Calculated properties

PBE0-D3(BJ) predicts that the gas-phase reaction Zr(SiMe3)4 → Zr(SiMe3)3 + SiMe3 has a d_reactant(Zr-Si), leaving ligand of 2.752 Å, a summed Wiberg-Mayer bond order to the departing ligand of 0.87, a relaxed force constant of the bond that breaks of 103 N/m, a q_Bader(leaving ligand) in the reactant of -0.40 e and a non-ZPE-corrected dissociation energy to fragments in their unrelaxed geometries of 241 kJ/mol.
PBE0-D3(BJ) predicts that the gas-phase reaction Zr(SiCl3)Cl3 → ZrCl3 + SiCl3 has a d_reactant(Zr-Si), leaving ligand of 2.727 Å, a summed Wiberg-Mayer bond order to the departing ligand of 0.77, a relaxed force constant of the bond that breaks of 118 N/m, a q_Bader(leaving ligand) in the reactant of -0.43 e and a non-ZPE-corrected dissociation energy to fragments in their unrelaxed geometries of 249 kJ/mol.